{"formula": "monoclinic HfO2(010) between TiN(001) electrodes", "case": "Ti vacancy (in the electrode's outer plane; nearest its centre are N at 2.1 Å, N at 2.2 Å and N at 2.2 Å) in a stack", "xc": "PBEsol on r²SCAN geometries", "remark": "atoms' shifts narrowly missed their lab check; one small model of the interface; the stack has a lower, rebuilt form", "initial-state contribution to the defect-induced Ti 2p binding-energy shift of an atom 2.8 Å from the defect's center [eV]": 0.08, "initial-state contribution to the defect-induced O 1s binding-energy shift of an atom 2.8 Å from the defect's center [eV]": -0.38, "initial-state Ti 2p BE shift due to the defect for the atom with the lower of 2 distinct values 2.9 Å from its center [eV]": -0.01, "defect-induced initial-state Ti 2p binding-energy shift for one atom 2.9 Å from the defect center (higher-valued of 2 site types at that distance) [eV]": 0.10, "initial-state Ti 2p BE shift due to the defect for the atom with the lower of 2 distinct values 3.0 Å from its center [eV]": -0.02, "defect-induced initial-state Ti 2p binding-energy shift for one atom 3.0 Å from the defect center (higher-valued of 2 site types at that distance) [eV]": 0.06}
{"formula": "amorphous WO3 with 4.1 OH per nm² (a model of tungsten's native oxide)", "case": "bis(ethylcyclopentadienyl)ruthenium adsorbed on a full inhibitor layer of acetic acid (bound by AcOH + OH* → C2H3O2* + H2O; 3.4 per nm²), 1.46 nm² cell", "xc": "transition-state theory on rev-vdW-DF2//r²SCAN+rVV10", "remark": "not checked against measurements; may be too low, as electrons probably enter the slab's coarsely sampled conduction band; one patch of a glass that a learned potential made; with estimated vibrations", "Arrhenius activation energy Ea,des for desorption of the intact molecule, T = 250 °C [eV]": 0.68, "log10 of the molecular desorption rate constant in s⁻¹ at 150 °C": 10.2, "log10 of the molecular desorption rate constant in s⁻¹ at 250 °C": 11.7, "log10 of the molecular desorption rate constant in s⁻¹ at 350 °C": 12.8}
{"formula": "a free-standing (001) film of 6 cation layers cut from brookite (Pbca) TiO2", "case": "indexed on a 9.2 × 5.4 × 5.1 Å cell, bare", "xc": "r²SCAN on r²SCAN+rVV10 geometries", "remark": "not checked against measurements; these methods wrongly put other TiO2 phases below rutile", "total energy minus that of the bulk rutile (P42/mnm) phase [meV per cation]": 269.2, "total energy of the uncleaved crystal relative to that of bulk rutile (space group P42/mnm) [meV per cation]": -28.7}
{"formula": "clean (0001)-oriented α-Al2O3 surface", "case": "C atom (in CH3Ga; bonded to 3 H and Ga) of reacted GaMe3 (split into CH3Ga (on O) and 2 × CH3 (on Al)), θ = 0.73 nm⁻²", "xc": "r²SCAN ΔSCF on r²SCAN+rVV10 geometries", "remark": "not checked against measurements; other products may be lower", "shift in carbon 1s binding energy from that of carbon bonded to 3 H and Ga in trimethylgallium vapour [eV]": -0.47, "initial-state part of the C 1s shift (relative to C bonded to 3 H and Ga in gaseous GaMe3) [eV]": 0.50, "final-state (screening) part of the C 1s shift (relative to C bonded to 3 H and Ga in gaseous GaMe3) [eV]": -0.97}
{"formula": "quartz-type GeO2", "case": "P_O center", "xc": "G0W0 from r²SCAN + r²SCAN relaxation energies", "remark": "an unsure finite-size correction; the host's gap may be too narrow; not converged with the cell's size; not checked against measurements", "(4+/3+) CTL above the VBM [eV]": 1.26}
{"formula": "non-crystalline Si3N4 with 4.3 surface NH2 and 4.3 surface NH per square nanometer", "case": "reaction N-H* + PCl3 → N-PCl2* + HCl, 1.16 nm² supercell", "xc": "HSE06-D3(BJ)//r²SCAN+rVV10", "remark": "r2SCAN+rVV10 missed its lab check on barriers; its edge-sharing tetrahedra may be unusually reactive; one patch of a glass that a learned potential made; the slab has a lower form", "TS energy relative to separated reactants [eV]": -0.51}
{"formula": "SiO2 on (11-20) 4H-SiC", "case": "C atom (bonded to 4 Si at 1.82 to 1.88 Å; 1.8 Å from the defect's centre; 2.3 Å into the 4H-SiC from the interface) at a Si dangling bond (backed by three C) (charge 0; spin moment 1 μB; 0.8 Å into the 4H-SiC from the interface) in a stack", "xc": "r²SCAN ΔSCF on HSE06 geometries", "remark": "atoms' shifts narrowly missed their lab check; one small model of the interface; the mean of any spin-split line", "C 1s CLS vs. the same atom with the defect absent [eV]": 0.04}
{"formula": "amorphous InGaZnO4 quenched at 3 K/ps", "case": "O atom (bonded to 1 In, 1 Ga and 1 Zn; to 1 In, 1 Ga and 2 Zn without the defect; 2.71 Å from the defect) at an O vacancy (charge +2; the missing O was bonded to 1 In, 2 Ga and 1 Zn; nearest metals In at 2.2 Å, Zn at 2.4 Å, Ga at 2.5 Å, Ga at 2.8 Å and In at 3.1 Å)", "xc": "HSE06 on r²SCAN geometries", "remark": "such values missed their lab check; a learned potential made the glass", "C_Q (e²qQ/h) of ¹⁷O [MHz]": 4.59}
{"formula": "polar orthorhombic (Pca21) ZrO2 with Al on 6.25% of the cation sites and compensating vacancies on 1.56% of the O sites", "case": "stress-free, one quasi-random Zr30Al2O63 cell, uniform polarization reversal with oxygen crossing the cation planes, through Pbcm", "xc": "r²SCAN+rVV10", "mean anion shift relative to the cation sublattice [Å]": 0.782, "mean effective charge of an anion over its switching displacement [e]": -2.01}
{"formula": "amorphous phase of Sc2O3", "case": "reaction Sc-O + H2O → Sc-OH + H-O of one molecule with one Sc-O bond, for one 2.14 Å bond chosen as representative, with 6 O around the Sc under attack and 4 Sc around the leaving O, at 97°, 98° and 118° to the bond", "xc": "PBE0-D3(BJ) on r²SCAN+rVV10 geometries", "remark": "a learned potential made the glass", "theoretical zone-centre energy gap of the cell prior to the molecule's arrival [eV]": 5.94, "theoretical reactant-state energy gap of the cell at the Gamma point (molecule alongside) [eV]": 5.64}
{"formula": "*HCOOH → *CHOH + *O on CO*-precovered Ru(0001), 5.9 CO* nm⁻²", "case": "surface cell area 1.02 nm²", "xc": "rev-vdW-DF2", "remark": "this method missed its lab check on clean surfaces' barriers; an adsorbed state may be short-lived", "Ea,rev (from separately adsorbed products) [eV]": 1.44}
{"formula": "bare C54-phase TiSi2(001)", "case": "reaction HfCpCl3 → HfCl3* + C5H5* (HfCpCl3 = trichloro(cyclopentadienyl)hafnium), 1.57 nm² supercell", "xc": "r²SCAN+rVV10", "remark": "other bonds change too; the slab has a lower form", "net Bader charge of the reacting Ti atom at the TS [e]": 1.36, "net Bader charge of the reacting Hf atom at the TS [e]": 1.76}
{"formula": "single gas-phase pair of neutral Ag and Au atoms", "case": "lowest electronic state found, relative to the separated-atom limit", "xc": "scalar-relativistic r²SCAN", "remark": "not checked against measurements", "interaction energy ΔE_int at 0.9 Å [eV]": 464.8, "interaction energy ΔE_int at 1 Å [eV]": 294.6, "interaction energy ΔE_int at 1.1 Å [eV]": 189.9, "interaction energy ΔE_int at 1.2 Å [eV]": 123.6, "interaction energy ΔE_int at 1.3 Å [eV]": 79.98, "interaction energy ΔE_int at 1.4 Å [eV]": 51.54}
{"formula": "O-site vacancy in amorphous quaternary In–Ga–Zn–O, In:Ga:Zn = 3:2:1", "case": "174-atom cell, configuration 4", "xc": "r2SCAN", "remark": "a learned potential made the glass; not checked against measurements", "average relative energy across all O sites, each only locally relaxed, with the most stable configuration found as zero, charge +2 [eV]": 1.53, "standard deviation of the energy over all O sites at charge +2, each only locally relaxed [eV]": 0.70}
{"formula": "Ru(0001) surface covered by disordered RuO2 with 3.8 OH/nm² (Ru native-oxide model)", "case": "full inhibitor layer of aniline (bound by aniline + OH* → C6H6N* + H2O), 1.57 nm² slab cell, inhibitor loading 3.8 molecules/nm²", "xc": "r²SCAN+rVV10", "remark": "one patch of a glass that a learned potential made; sensitive to the site; the layer with a gap isn't in its best packing", "largest pinhole diameter after desorption of the least strongly bound molecule [Å]": 3.6}
{"formula": "BN", "sg": "F-43m, no. 216", "case": "Sn_B center, charge state +1", "xc": "PBEsol", "remark": "from a small supercell, whose images affect the defect strongly", "Sn–N interatomic distance (4 closest N neighbours) [Å]": 1.88, "k_stretch(Sn–N) for the 4 nearest N atoms [eV/Å²]": 29.0}
{"formula": "AsGeSe", "sg": "Pnna, no. 52", "case": "Si_Se center", "xc": "r²SCAN+rVV10 with HSE06 band edges", "highest thermodynamically stable charge state [e]": 2, "lowest stable defect charge state [e]": -2}
{"formula": "gas-phase ion-pair formation e⁻ + AsCl2(NHMe) → AsCl(NHMe)⁺ + Cl⁻ + e⁻", "xc": "r²SCAN-D4//ωB97X-D3(BJ)", "remark": "not checked against measurements", "thermochemical onset at 0 K [eV]": 6.82}
{"formula": "Br atom loss from gas-phase ZrOBr2⁻ to give ZrOBr⁻", "xc": "ωB97M-V//ωB97X-D3(BJ)", "remark": "not checked against measurements; spin-contaminated", "dissociation energy D_0 [eV]": 4.93}
{"formula": "HfZrO4", "sg": "Cmmm", "case": "Al on Hf's site", "xc": "r²SCAN with HSE06 band edges + a polaron self-interaction correction", "remark": "this method missed its lab check on levels", "zero-phonon line for electron capture in charge state 0 [eV]": 4.42, "reorganisation energy λ for electron capture by a centre of charge 0 [eV]": 1.41, "mean energy of the phonons coupled to electron capture by a center of charge 0 [meV]": 52, "lower bound on the HR factor for electron capture at charge 0": 27.3, "classical electron capture barrier ΔEb (initial charge 0) [eV]": 1.60, "300 K emission peak width (FWHM) for capture of a CBM electron by the 0 charge state [eV]": 0.73}
{"formula": "fluorine-passivated Si(100)-2×1 surface with one fluorine atom on each dimer atom", "case": "etch step (*Si)SiF3 + Cl2(g) → *SiCl + SiClF3(g) (Cl2 breaking the last Si-Si back bond; once the site has reacted with 2 F2), 1.18 nm² surface cell", "xc": "r²SCAN+rVV10", "remark": "its k-points omit Γ, so the gap may be too wide; may include the relief of strain in an etched pit", "highest occupied orbital energy ε_HOMO of the slab relative to E_vac (post-step, any volatile product removed) [eV]": -6.79, "lowest unoccupied eigenvalue of the reacted slab, referenced to the vacuum level, with no gas-phase products present [eV]": -5.22}
{"formula": "amorphous mixed oxide of indium, gallium and zinc in the atomic proportions 2:1:2", "case": "hydroxyl's O at an O vacancy holding two H (charge +2)", "xc": "HSE06 ΔSCF on r²SCAN geometries", "remark": "a learned potential made the glass; without the cell's charged background, about 0.2 eV higher per unit of positive charge; some sites aren't minima in HSE06", "O 1s XPS binding-energy shift from the element's mean in the defect-free film (4-site average) [eV]": 1.38, "Eb(O 1s, lowest of 4 sites) − Eb(O 1s, defect-free film mean) [eV]": 1.05, "shift in O 1s core-electron binding energy (ΔCEBE) from the O average of the film without defects, maximum of 4 sites [eV]": 1.77}
{"formula": "reactant complex of the gas-phase oxidative addition NbCp(CO)3 + HCl → NbHCpCl(CO)3", "case": "spin-zero state", "xc": "r²SCAN-D4//ωB97X-D3(BJ)", "remark": "not checked against measurements", "ΔH(298 K) relative to separated reactants [kJ mol⁻¹]": -56.1}
{"formula": "the reaction Al(C2H5)* → Al* + C2H5* on Al/Rh-terminated RhAl(110)", "xc": "harmonic transition-state theory on rev-vdW-DF2", "remark": "this method missed its lab check on barriers", "log10 of the forward rate constant in s⁻¹ at 200 °C": -1.9, "log10 of the forward rate constant in s⁻¹ at 300 °C": 0.6, "log10 of the forward rate constant in s⁻¹ at 400 °C": 2.3, "log₁₀(k_−1/s⁻¹), reverse step, per site with θ = 1 for each reacting adsorbate, T = 300 °C": 8.5}
{"formula": "gallium arsenide (GaAs)", "case": "N_As center, neutral charge state", "xc": "PBEsol", "N self-force constant (same in all directions) [eV/Å²]": 10.9}
{"formula": "an N dangling bond (backed by two Si) near the interface of Si3N4 on Si(001)", "case": "0.1 Å into the Si from interface 2, total charge +1, reaction: N-H → bare N + H in a nearby bond", "xc": "r2SCAN", "remark": "one path at one site in one model; the products have a lower arrangement; a carrier stays in the bands, so the reacting atoms have another charge; not checked against measurements", "activation energy of the reverse reaction [eV]": 0.36, "EFS − EIS [eV]": 2.10}
{"formula": "gas-phase reaction BiMe2(iBu) → BiMe2 + iBu", "xc": "a collision-limit estimate on ωB97M-V//PBE0-D3(BJ)", "remark": "not checked against measurements", "upper-limit estimate of log10(k∞ / s⁻¹) at T = 200 °C": -2.7, "upper-limit estimate of log10(k∞ / s⁻¹) at T = 300 °C": 1.2, "upper-limit estimate of log10(k∞ / s⁻¹) at T = 400 °C": 4.0}
{"formula": "the gas-phase protolysis Ir(C2H4)2Cp + HI → Ir(C2H4)2I + CpH", "xc": "transition-state theory with Eckart tunneling on ωB97M-V//ωB97X-D3(BJ)", "remark": "this method missed its lab check on rates", "log10 of the reaction efficiency k/k_coll at 100 °C in the high-pressure limit": -18.8, "log10 of the reaction efficiency k/k_coll at 200 °C in the high-pressure limit": -15.8, "log10 of the reaction efficiency k/k_coll at 300 °C in the high-pressure limit": -13.9, "log10 of the reaction efficiency k/k_coll at 400 °C in the high-pressure limit": -12.5}
{"formula": "entrance-channel complex of the gas-phase W(CO)5 + SiH2Cl2 → WH(SiHCl2)(CO)5 oxidative addition", "case": "spin-zero state", "xc": "ωB97M-V//ωB97X-D3(BJ)", "remark": "not checked against measurements", "ΔH(298 K) relative to separated reactants [kJ mol⁻¹]": -68.9}
{"formula": "Ge(111) with a single hydrogen atom chemisorbed on each first-layer germanium atom", "case": "etch step (*Ge)3GeH + HF(g) → (*Ge)3GeF + H2(g) (HF replacing H), 1.25 nm² surface cell", "xc": "transition-state theory on HSE06-D3(BJ)//r²SCAN+rVV10", "remark": "r2SCAN+rVV10 missed its lab check on barriers", "common logarithm of the rate in s⁻¹ per empty site for crossing the barrier from the gas at 1 Torr and 25 °C": -19.4, "common logarithm of the rate in s⁻¹ per empty site for crossing the barrier from the gas at 1 Torr and 250 °C": -9.5, "common logarithm of the rate in s⁻¹ per empty site for crossing the barrier from the gas at 1 Torr and 600 °C": -4.1, "log10(k/s⁻¹) for barrier crossing from the adsorbed state at 25 °C": -12.6}
{"formula": "wurtzite-type Al0.67Sc0.33N(0001) capacitor with Nb-terminated NbN(111) electrodes at zero bias", "case": "8 cation layers thick, ordered alloy with minority cations in zigzag chains, rock-salt NbN strained to match the film, abrupt interfaces, single domain", "xc": "self-consistent HSE06 on r²SCAN+rVV10 geometries", "remark": "not checked against measurements; the electrode is strained by up to 5.0%; a hybrid is unreliable in the metal", "Ez in the film (+z along the out-of-plane polarization) [MV/cm]": -4.7}
{"formula": "gaseous HfI⁻", "case": "triplet, anion of: hafnium monoiodide", "xc": "ωB97X-D3(BJ)", "Hirshfeld charge on Hf [e]": -0.56, "Hirshfeld charge on I [e]": -0.44, "Hirshfeld spin density on Hf": 1.94, "Hirshfeld spin density on I": 0.06}